triclinic Ag2AlTeSe4 (space group P1), Ge_Al defect, 1 of 4 replaced; r2SCAN meta-GGA; substitution energy E_sub: 1.2 eV
tetragonal copper cadmium aluminum selenide CuCd2AlSe4 (space group I-4); DFT (PBEsol); elastic stiffness constant C44: 29.41 GPa; maximum zone-centre phonon frequency ω_max of the modelled cell: 351.7 cm^-1; Poisson's ratio from the Hill-averaged bulk and shear moduli: 0.347; longitudinal wave speed c_L in a polycrystal: 4.092 km/s; transverse sound velocity v_t of the polycrystalline aggregate: 1.979 km/s; Debye temperature from elastic constants: 228.0 K
hexagonal titanium vanadium antimonide Ti6VSb2 (space group P-62m), neutral Vac_Ti defect (13-fold site), 27-atom supercell, referenced to the pure elements; HSE06 hybrid DFT (remark: doubtful: it includes the strain energy of another functional's geometry); formation energy: 2.2 eV
AlB2P2As, (100) thin film, ~9 Å thick, indexed on the ordered crystal's axes, outermost As replaced by Sb; r2SCAN meta-GGA; DOS within ~0.2 eV of E_F: 0.133 states/eV per atom
Mg2SiO4 (space group Fd-3m), Ir substituting for Si, 1 in 4; DD-RSH-CAM (remark: doubtful); theoretical largest energy gap near the Fermi level: 4.305 eV; vs lab value: undoped Mg2SiO4 (forsterite, Pnma): band gap 8.7 eV (300 K, normal-incidence specular reflectance)
Cs2IrClBr5 (space group I4mm), neutral Br vacancy (site 1 of 2), 36-atom cell, from the pure elements; DFT-LDA (remark: doubtful: it includes the strain energy of another functional's geometry); formation energy: 2.4 eV
triclinic cobalt(II) hexafluoroantimonate (space group P-1); r²SCAN+rVV10; largest single-site spin moment (m_max): 2.711 μ_B
Ge5S2SeTe2 (space group Cm); r2SCAN meta-GGA (remark: doubtful: it includes the strain energy of another functional's geometry); ΔE_f: -0.1 eV atom⁻¹
orthorhombic scandium zinc carbide Sc3ZnC (space group Cmcm); DFT (PBEsol); average volume per atom: 17 Å³ per atom
tetragonal barium aluminum niobate (space group P4/mmm); HSE06 hybrid DFT; theoretical largest energy gap near the Fermi level: 1.622 eV; theoretical HOMO-LUMO gap: 1.622 eV
orthorhombic In2Al2PAs3 (space group Amm2), Sn_As defect (site 1 of 2), 1 of 12 replaced; AM05 (remark: doubtful: it includes the strain energy of another functional's geometry); substitution energy E_sub: 1.9 eV
tetragonal MgV2Ir3 intermetallic (space group P4/mmm); r2SCAN meta-GGA; average volume per atom: 14 Å³ per atom
(010)-oriented orthorhombic Ba4AsSe2 surface (space group Cmcm), 15.1 Å slab; HSE12s; theoretical E_g: 0.0 eV
(110)-oriented orthorhombic La4SbSe2S surface (space group Imma), 12.2 Å slab; PET-OMat-S (machine-learned potential); γ_surf: 0.4 J/m^2
ZrNi4P2 (space group P42/mnm), Nb substituting for Zr, 1 in 4; DFT-LDA (remark: doubtful: it includes the strain energy of another functional's geometry); substitution energy E_sub: 1.3 eV
monoclinic MgZn3S2Se2 (space group Pm); DFT (PBEsol); average volume per atom: 22 Å³ per atom
rhombohedral indium gallium selenide In3Ga3Se8 (space group R-3m); HSE06 hybrid DFT; DOS within ~0.4 eV of E_F: 0.245 states/eV per atom
Ba3SiO (space group I4/mcm); r2SCAN meta-GGA (remark: doubtful: the gap is so narrow that the bands may be inverted); electron effective mass: 0.15 m₀
(110)-oriented tetragonal Ga2GeS surface (space group I-42d), 15.8 Å slab; HSEsol; ionisation energy: 5.3 eV
monoclinic strontium calcium yttrium selenide SrCa2YSe4 (space group P2/m), neutral Ca_Y defect, 32-atom supercell, referenced to the pure elements; rev-vdW-DF2; formation energy: -0.7 eV
monoclinic Cd2Zn4STeSe4 (space group Cm); revPBE0; theoretical E_g: 2.4 eV
monoclinic Na2H6N4C4O5F (space group Cm), middle one of the dopant pairs; DFT (PBEsol); a-axis lattice constant: 10.68 Å; b-axis length: 12.94 Å; c lattice constant: 7.437 Å; closest separation of the F atom pair: 3.356 Å
tetragonal hafnium tantalum niobium carbide HfTaNbC3 (space group P4mm), W_Ta defect (site 2 of 2), 1 of 8 replaced; r2SCAN meta-GGA; DOS within ~0.4 eV of E_F: 0.284 states/eV per atom
orthorhombic titanium tungsten silicide TiWSi (space group Pnma), Mg_Ti defect, 1 of 8 replaced; PET-OMAD-S (machine-learned potential); substitution energy E_sub: 2.0 eV
In3Al3P4As2 (space group P3m1), S substituting for P (site 4 of 4), 1 in 12; r²SCAN-L (remark: doubtful: it includes the strain energy of another functional's geometry); substitution energy E_sub: 0.4 eV
cubic MnIr3 intermetallic (space group Pm-3m), (111) face, 4.4 Å slab; HSE06 hybrid DFT (remark: doubtful: it includes the strain energy of another functional's geometry); γ_surf: 2.0 J/m^2
PtTeSe4, Li substituting for Pt in a sheet, 12.5% Li; DFT (PBEsol); theoretical largest energy gap near the Fermi level: 0.656 eV; theoretical HOMO-LUMO gap: 0.000 eV
cubic RhNiAl2 intermetallic (space group Fm-3m); DFT (PBEsol); DOS within ~0.2 eV of E_F: 0.599 states/eV per atom; Fermi-surface average of v_F: 4.930 10⁵ m/s
Au3Ag12Cu (space group P4/mmm), Ni substituting for Au (site 1 of 2), 1 in 6; optPBE-vdW (remark: doubtful: it includes the strain energy of another functional's geometry); substitution energy E_sub: 1.0 eV
trigonal Mo2V2S5Te3 (space group P3m1); HISS; largest single-site spin moment (m_max): 1.408 μ_B
orthorhombic rubidium zinc sulfide Rb2Zn3S4 (space group Ibam); HSE06 hybrid DFT; theoretical largest energy gap near the Fermi level: 3.737 eV; theoretical HOMO-LUMO gap: 3.737 eV
hexagonal Bi2Ge3O9 (space group P6_3/m), Mn_Bi defect, 1 of 4 replaced; r2SCAN meta-GGA; cell spin magnetic moment: 4 μ_B; largest single-site spin moment (m_max): 3.308 μ_B